Simulation summary

According to r2SCAN meta-GGA, a F_{i} center in ordered TiGe0.75Si0.25 (P21/m) has a binding energy of one added F atom of 1.03 eV, a volume that one added F atom takes up of 10.7 Å³ and a change of the cell's net moment with one F atom added of 0.00 μB.
According to r2SCAN+rVV10, Hf5BN4 (I4/m) has a density of 13.33 g/cm³, an energy above competing phases of -1 meV/atom, a cohesive energy of 7.68 eV/atom and a states at Fermi level of 0.23 per eV per atom.
According to r2SCAN meta-GGA, a B_{i} center in cubic zinc nitride (remark: may include the filling of a band) has a binding energy of one added B atom of -1.51 eV.
At the r2SCAN+rVV10 level, the (213) surface of Cu3AsTe4 (I-42m) shows a surface energy of 0.5 J/m2.
At the r2SCAN meta-GGA level, the dilute limit of Cr doping in Ta5B6 (Cmmm) shows a heat of solution of Cr of 0.14 eV, a heat of solution of Cr at saturation of 0.52 eV and a change of volume by one atom of Cr of -3.6 Å³.
At the r2SCAN meta-GGA level, the (100) Zr5Si2As2 surface (Cmce) (remark: on (100), N next to Zr, H to As and Zr) shows a barrier to splitting adsorbed NH3 in r2SCAN of 1.01 eV, a barrier to splitting gaseous NH3 in r2SCAN of 0.03 eV and a transition-state energy for splitting NH3 in r2SCAN of 0.027 eV.
At the r2SCAN+rVV10 level, AlGaSbAs (R3m) shows a bulk modulus of 63 GPa.
At the r2SCAN meta-GGA level, AlMg14LiO16 (P4/mmm) shows an energy of formation of -3.0 eV/atom.
According to HSE06 hybrid DFT, PdY2BaO5 (P4/mbm) has a computed least direct gap of 4.05 eV.
According to HISS, Sm2C2Te (C2/c) (remark: 4f levels left out) has a computed band gap by HISS of 0.00 eV.
According to HSE06 hybrid DFT, CdHg2Se3 (Cc) has a computed least direct gap of 0.37 eV.
According to HSE06 hybrid DFT, MgNaBO3 (C2/c) has a computed least direct gap of 5.66 eV.
According to r2SCAN meta-GGA, the (20-1) GaZnMg surface (C2/m) has a surface energy of 0.7 J/m2.
At the r2SCAN meta-GGA level, ordered Hf1.5Zr0.5N (Pm) shows a volume of 16 Å³/atom.
According to r2SCAN+rVV10, MgZn3Te4 (P-4m2) has a density of 5.16 g/cm³, an energy above competing phases of 12 meV/atom and a cohesive energy of 2.76 eV/atom.
According to HSEsol, MgCd2O3 (P-3m1) has a volume of 11 Å³/atom.